Computed values

vdW-DF3-opt1 predicts that ordered BeZn2STe0.5Se1.5 (#5) (remark: doubtful: it includes the strain energy of another functional's geometry) has an energy of mixing ΔE_mix (reference states: BeZn2SSe2 and BeZn2STe2, both in space group Imm2) of 7.332 meV atom⁻¹.